Calculated properties

With r2SCAN meta-GGA, we obtain for HfZr₂VN₄ [C2] (collinear AFM, moments changing sign from one (110) plane to the next) a magnetization M of 0.0 μ_B/atom.

Calculations on Hf₆ZrTiO₂ [P4/mmm] with SevenNet-l3i5 (machine-learned potential) yield a Voigt–Reuss–Hill shear modulus of 40.85 GPa, a Young's modulus E in the Hill approximation of 110.0 GPa, an elastic stiffness coefficient c11 of 171.6 GPa, an elastic stiffness coefficient c12 of 110.1 GPa, an elastic stiffness coefficient c13 of 91.42 GPa and an elastic stiffness coefficient c33 of 154.6 GPa.

With WC, we obtain for Ag₃P [Pm3̄m] a lowest optical phonon frequency at Γ (imaginary shown as negative) of -68.86 cm⁻¹.

With r2SCAN meta-GGA, we obtain for BaCaCu8As4 [C2/m] (on the lattice of BaCaCu8P4) an average nearest-neighbor distance of 2.492 Å and an average nearest-neighbor distance at the 4-coordinate As site of 2.376 Å.

With HSE06 hybrid DFT, we obtain for Pb6SiS8 [F-43m] a mean atomic volume of 35 Å³/atom.

Calculations on GaSbO₄ [Pnc2] with HSE06 hybrid DFT yield a computed E_gap of 3.1 eV.

Calculations on BiSeBr [P63mc] with DD-r2SCANH yield a computed E_gap of 2.2 eV. In experiments on BiSeBr (Pnma), the optical gap is 1.5 eV (light polarised E parallel to c).

Calculations on C₂H₄O₂SSe [Pc] (6 GPa) with r2SCAN+rVV10+SOC yield a conduction-band effective mass of 0.78 m0.